Simulation summary

- HoOCl (P4/nmm): r²SCAN field gradient Vzz (O) 0.35 ×10²¹ V/m², field gradient's asymmetry (O) 0.00, quadrupole coupling size (O) 0.218 MHz, highest NQR line (O) 0.065 MHz, field gradient Vzz (Cl) -0.86 ×10²¹ V/m², field gradient's asymmetry (Cl) 0.00
- Ga<sub>2</sub>Rh<sub>4</sub>ScY (P4/mmm): r²SCAN field gradient Vzz (Rh) -0.58 ×10²¹ V/m², field gradient's asymmetry (Rh) 0.83
- V<sub>2</sub>NiTe<sub>2</sub>O<sub>10</sub> (P-1): r2SCAN+U field gradient Vzz (Ni) -3.08 ×10²¹ V/m², field gradient's asymmetry (Ni) 0.16, quadrupole coupling size (Ni) 12.1 MHz, highest NQR line (Ni) 6.06 MHz, field gradient Vzz (V) -4.89 ×10²¹ V/m², field gradient's asymmetry (V) 0.70
- Fe<sub>2</sub>Na<sub>3</sub>S<sub>4</sub> (Pnma): r²SCAN field gradient Vzz (Fe) 8.77 ×10²¹ V/m², field gradient's asymmetry (Fe) 0.26
- Ag3SbTe3 (R-3): r2SCAN+rVV10 field gradient Vzz (Ag) -4.81 ×10²¹ V/m², field gradient's asymmetry (Ag) 0.84, field gradient Vzz (Sb) 0.52 ×10²¹ V/m², field gradient's asymmetry (Sb) 0.00, quadrupole coupling size (Sb) 6.88 MHz, highest NQR line (Sb) 2.06 MHz
- ZnPdCa<sub>2</sub> (P2<sub>1</sub>/m): r²SCAN field gradient Vzz (Pd) -3.81 ×10²¹ V/m², field gradient's asymmetry (Pd) 0.94, quadrupole coupling size (Pd) 60.8 MHz, highest NQR line (Pd) 16.3 MHz, field gradient Vzz (Zn) 5.65 ×10²¹ V/m², field gradient's asymmetry (Zn) 0.59
- FeGeAsO (Pmc2<sub>1</sub>): r²SCAN field gradient Vzz (As) 9.11 ×10²¹ V/m², field gradient's asymmetry (As) 0.59, quadrupole coupling size (As) 68.5 MHz, highest NQR line (As) 36.2 MHz, field gradient Vzz (O) -6.14 ×10²¹ V/m², field gradient's asymmetry (O) 0.25
- Al<sub>9</sub>Rh<sub>3</sub>Hf<sub>2</sub> (C2/c): r²SCAN field gradient Vzz (Hf) -6.17 ×10²¹ V/m², field gradient's asymmetry (Hf) 0.31, quadrupole coupling size (Hf) 503 MHz, highest NQR line (Hf) 107 MHz
- Sn<sub>5</sub>SrBa<sub>4</sub>O<sub>15</sub> (P4/mmm): r²SCAN field gradient Vzz (Sr) -0.17 ×10²¹ V/m², field gradient's asymmetry (Sr) 0.00, quadrupole coupling size (Sr) 1.26 MHz, highest NQR line (Sr) 0.209 MHz
- Zn<sub>3</sub>Pt<sub>2</sub>NiY<sub>3</sub> (P-62m): r²SCAN field gradient Vzz (Zn) 2.39 ×10²¹ V/m², field gradient's asymmetry (Zn) 0.18, quadrupole coupling size (Zn) 7.06 MHz, highest NQR line (Zn) 2.11 MHz
- Ga<sub>3</sub>Zn<sub>4</sub>PtLa<sub>2</sub> (P-4m2): r²SCAN field gradient Vzz (La) 3.25 ×10²¹ V/m², field gradient's asymmetry (La) 0.02, quadrupole coupling size (La) 16.2 MHz, highest NQR line (La) 3.47 MHz
- ScTl<sub>3</sub>Se<sub>3</sub> (P2<sub>1</sub>/m): r2SCAN+rVV10 field gradient Vzz (Sc) -0.54 ×10²¹ V/m², field gradient's asymmetry (Sc) 0.91, quadrupole coupling size (Sc) 2.88 MHz, highest NQR line (Sc) 0.562 MHz
- La2NbIr3Ge4 (P-4m2): r²SCAN field gradient Vzz (La) 3.53 ×10²¹ V/m², field gradient's asymmetry (La) 0.21, quadrupole coupling size (La) 17.6 MHz, highest NQR line (La) 3.75 MHz, field gradient Vzz (Nb) 3.40 ×10²¹ V/m², field gradient's asymmetry (Nb) 0.00
- Zn<sub>16</sub>CrZr<sub>2</sub> (R3m): r²SCAN field gradient Vzz (Cr) -0.69 ×10²¹ V/m², field gradient's asymmetry (Cr) 0.00, quadrupole coupling size (Cr) 2.52 MHz, highest NQR line (Cr) 1.26 MHz
- Ga<sub>6</sub>MgLa (Pmm2): r²SCAN field gradient Vzz (La) -2.87 ×10²¹ V/m², field gradient's asymmetry (La) 0.43, quadrupole coupling size (La) 14.3 MHz, highest NQR line (La) 3.00 MHz, field gradient Vzz (Mg) 0.80 ×10²¹ V/m², field gradient's asymmetry (Mg) 0.29
- AlPtRhTi (I-4m2): r²SCAN field gradient Vzz (Ti) -0.37 ×10²¹ V/m², field gradient's asymmetry (Ti) 0.00, quadrupole coupling size (Ti) 2.21 MHz, highest NQR line (Ti) 0.473 MHz, field gradient Vzz (Rh) -3.56 ×10²¹ V/m², field gradient's asymmetry (Rh) 0.00
- Pb₂TlPt₂PdCe₃ (Amm2): r²SCAN field gradient Vzz (Pd) 2.95 ×10²¹ V/m², field gradient's asymmetry (Pd) 0.97, quadrupole coupling size (Pd) 47.1 MHz, highest NQR line (Pd) 12.5 MHz, field gradient Vzz (Tl) 9.74 ×10²¹ V/m², field gradient's asymmetry (Tl) 0.17
- Cu<sub>3</sub>LaTe<sub>3</sub> (R-3): r2SCAN+rVV10 field gradient Vzz (La) -0.128 ×10²¹ V/m², field gradient's asymmetry (La) 0.00, quadrupole coupling size (La) 0.638 MHz, highest NQR line (La) 0.137 MHz, field gradient Vzz (Cu) -0.85 ×10²¹ V/m², field gradient's asymmetry (Cu) 0.25
- Al<sub>6</sub>Mg<sub>2</sub>Y (P6/mmm): r²SCAN field gradient Vzz (Al) 2.26 ×10²¹ V/m², field gradient's asymmetry (Al) 1, quadrupole coupling size (Al) 8.01 MHz, highest NQR line (Al) 2.12 MHz
- SnBaOS (Pbcm): r2SCAN+rVV10 field gradient Vzz (Ba) 14.8 ×10²¹ V/m², field gradient's asymmetry (Ba) 0.61, quadrupole coupling size (Ba) 84.5 MHz, highest NQR line (Ba) 44.8 MHz, field gradient Vzz (Sn) -23.2 ×10²¹ V/m², field gradient's asymmetry (Sn) 0.16
- InZr<sub>4</sub>MgN<sub>2</sub> (P-6m2): r²SCAN field gradient Vzz (Mg) -2.21 ×10²¹ V/m², field gradient's asymmetry (Mg) 0.00, quadrupole coupling size (Mg) 10.6 MHz, highest NQR line (Mg) 3.18 MHz, field gradient Vzz (In) -25.0 ×10²¹ V/m², field gradient's asymmetry (In) 0.00
- AuNiY<sub>2</sub>C (P4/mmm): r²SCAN field gradient Vzz (Y) -14.8 ×10²¹ V/m², field gradient's asymmetry (Y) 0.03, field gradient Vzz (Ni) -5.46 ×10²¹ V/m², field gradient's asymmetry (Ni) 0.00, quadrupole coupling size (Ni) 21.4 MHz, highest NQR line (Ni) 10.7 MHz
- Fe<sub>8</sub>Mn<sub>4</sub>Y (I4/mmm): r²SCAN field gradient Vzz (Y) 4.59 ×10²¹ V/m², field gradient's asymmetry (Y) 0.00, field gradient Vzz (Mn) 4.71 ×10²¹ V/m², field gradient's asymmetry (Mn) 0.20, quadrupole coupling size (Mn) 37.6 MHz, highest NQR line (Mn) 11.2 MHz
- MnVO3 (P-1): r2SCAN+U field gradient Vzz (Mn) -2.87 ×10²¹ V/m², field gradient's asymmetry (Mn) 0.62, quadrupole coupling size (Mn) 22.9 MHz, highest NQR line (Mn) 6.46 MHz, field gradient Vzz (V) 3.69 ×10²¹ V/m², field gradient's asymmetry (V) 0.72